Computed values

With DFT (r2SCAN), we obtain for F_O–Al_Ga in β-gallia (charge +1, on the Ga site with 6 O at 1.94 to 2.07 Å and the O site with 3 Ga at 1.84 to 1.94 Å, atom: Ga with 3 O at 1.80 to 1.82 Å and 1 F at 1.95 Å, 2.0 Å from the defect) a ground-state Bader charge of Ga of 1.94 e and a change in Ga Bader charge relative to the perfect crystal of 0.03 e. With DFT (r2SCAN), we obtain for Zn_Ga in zinc-blende gallium(III) arsenide (F-43m) (charge -1, atom: Ga with 4 As at 2.43 to 2.47 Å, 4.0 Å from the defect) a ground-state Bader charge of Ga of 0.66 e and a change in Ga Bader charge relative to the perfect crystal of -0.01 e. With r2SCAN on r2SCAN+rVV10 geometries, we obtain for a surface Ga atom (bonded to 3 O, and to F of the adsorbate; 1.5 Å below the adsorbate-free surface's top heavy atom) beside reacted NF3 (split into FNO (with O from the slab, with no bond to the surface), F (on Ga and Zn) and F (on Ga)) on amorphous InGaZnO4 with 6.9 OH per nm² (coverage 0.86 per nm²) (remark: one small patch, and a learned potential made the glass; the surface is metastable, as it has a lower form; other products may be lower) a ground-state Bader charge of Ga of 1.93 e and an atoms-in-molecules (AIM) charge on Ga with the core vacancy present and its charge counted of 2.34 e. Calculations on one Ga atom on free-standing monolayer h-BN with a four-atom hole (one N and its three neighbours) whose 6 rim atoms are replaced by O (where it lands) with r2SCAN+rVV10 yield an electrons lost by Ga according to Bader charge analysis of 0.10 e, a local magnetic moment on the Ga atom from Hirshfeld partitioning of 0.76 μ_B, a net magnetic moment (spin) of 1 μ_B, a minimum Ga–O distance of 2.89 angstrom and a minimum Ga–B distance of 3.04 angstrom. Calculations on interstitial Ga in amorphous Si4O5N2 (charge state 0, averaged over cells) with DFT (r2SCAN) (remark: a learned potential made the glass; charge or spin leaves the guest in some cells) yield a Bader charge of Ga at the migration saddle point of 0.45 e, a total magnetization at the diffusion saddle point of 1 μ_B, a nearest-neighbour distance of Ga at the migration saddle point of 2.35 angstrom and a glass strain energy at the top of the migration barrier of 1.35 eV. With r2SCAN on r2SCAN+rVV10 geometries, we obtain for a surface Ga atom (bonded to F and 3 N; 1.6 Å below the surface's top heavy atom; one of 6 alike) of GaN(10-10), with one F on each top Ga and one H on each top N a ground-state Bader charge of Ga of 1.74 e and an atoms-in-molecules (AIM) charge on Ga with the core vacancy present and its charge counted of 2.10 e. With DFT (r2SCAN), we obtain for Ga on Ti's site at the stacking fault on (001) in orthorhombic titanium disilicide (Fddd) (shift vector 1/4[110], axes chosen so that b is shortest, a intermediate and c longest) a Q_Bader(Ga), site nearest the fault plane of 0.27 e, a dNN(Ga), site closest to fault plane of 2.646 angstrom, a Bader charge of Ga far from the fault of 0.30 e, a dNN(Ga) far from the fault of 2.624 angstrom and a defect relaxation volume away from the fault, in the bulk-like region of 3.2 Å³. With DFT (r2SCAN), we obtain for C on Al's site next to Ga on Al's site in α-Al2O3 (R-3c) (charge +1, atom: Ga with 6 O at 1.81 to 2.35 Å, part of the defect) a ground-state Bader charge of Ga of 1.98 e. Calculations on Ga on Si's site at the extrinsic stacking fault on (111) in cubic carborundum (F-43m) (charge state -1) with DFT (r2SCAN) yield a Q_Bader(Ga), site nearest the fault plane of 1.33 e, a dNN(Ga), site closest to fault plane of 1.998 angstrom, a Bader charge of Ga far from the fault of 1.31 e and a dNN(Ga) far from the fault of 1.995 angstrom. With DFT (r2SCAN), we obtain for Ga_Ni in orthorhombic nickel monosilicide (Pnma) a QTAIM atomic charge q(Ga) of 0.23 e, a Ga site moment, m(Ga) of 0.0 μ_B, a relaxation volume of 8.3 Å³, a minimum Ga-Si distance of 2.42 angstrom and a minimum Ga-Ni distance of 2.57 angstrom. Calculations on N_P in zinc-blende gallium(III) phosphide (charge state 0) with DFT (r2SCAN) yield an average partial charge from Bader analysis of 4 gallium atoms 2.1 Å away from the defect center of 0.97 e, an average partial charge from Bader analysis of 11 phosphorus atoms 3.8 Å away from the defect center of -0.81 e, an average partial charge from Bader analysis of 4 gallium atoms 4.5 Å away from the defect center of 0.79 e and an atoms-in-molecules (AIM) charge of one phosphorus atom 5.4 Å from the defect's center of -0.80 e. With r2SCAN (VASP), we obtain for Ga on Ag's site at the intrinsic stacking fault on (111) in Ag (Fm-3m) a Q_Bader(Ga), site nearest the fault plane of 0.3 e, a minimum Ga–Ag separation for the site nearest the fault plane of 2.886 angstrom, a Ga off-site displacement (site nearest the fault plane) of 0.00 angstrom, a Bader charge of Ga far from the fault of 0.3 e, a d_min(Ga–Ag) far from the fault of 2.888 angstrom and an off-center displacement of Ga far from the fault of 0.00 angstrom. Calculations on an additional Ga atom in F-doped silica glass (SiOF) with 7% F (for q = +1, averaged over cells with only the lowest-energy site of each counted) with DFT (r2SCAN) (remark: the glass is a bond-switching model) yield an electrons lost by Ga according to Bader charge analysis of 0.91 e and a net magnetic moment (spin) of 0 μ_B. With DFT (r2SCAN), we obtain for interstitial Ga in a-SiCN:H with 39 at.% H (charge state 0, averaged over cells) (remark: the glass is a bond-switching model; charge or spin leaves the guest in some cells) a Bader charge of Ga at the migration saddle point of 0.61 e, a total magnetization at the diffusion saddle point of 1 μ_B, a nearest-neighbour distance of Ga at the migration saddle point of 1.85 angstrom and a glass strain energy at the top of the migration barrier of 2.48 eV. With r2SCAN (VASP), we obtain for Ga on Si's site at the extrinsic stacking fault on (111) in Si (Fd-3m) (charge -1) a Q_Bader(Ga), site nearest the fault plane of 0.1 e, a minimum Ga–Si separation for the site nearest the fault plane of 2.374 angstrom, a Ga off-site displacement (site nearest the fault plane) of 0.00 angstrom, a Bader charge of Ga far from the fault of 0.1 e, a d_min(Ga–Si) far from the fault of 2.376 angstrom and an off-center displacement of Ga far from the fault of 0.00 angstrom. With r2SCAN on r2SCAN+rVV10 geometries, we obtain for a Ga atom (bonded to 3 C, and to O of the surface) of intact adsorbed GaMe3 on α-cristobalite SiO2(101) surface with 4.9 single silanol groups per nm² (adsorbed at an areal density of 0.61/nm²) a ground-state Bader charge of Ga of 1.32 e, an atoms-in-molecules (AIM) charge on Ga with the core vacancy present and its charge counted of 1.60 e and a Bader electron gain ΔN of the adsorbate in response to core ionization (overestimates the transferred charge) of 0.10. Calculations on Ga on Ru's site at the top of the slip by 1/3[-12-10] on (10-10) in Ru (P63/mmc) with DFT (r2SCAN) yield a Q_Bader(Ga), site nearest the fault plane of 0.42 e, a dNN(Ga), site closest to fault plane of 2.546 angstrom, a Bader charge of Ga far from the fault of 0.43 e, a dNN(Ga) far from the fault of 2.667 angstrom and a defect relaxation volume away from the fault, in the bulk-like region of 0.9 Å³.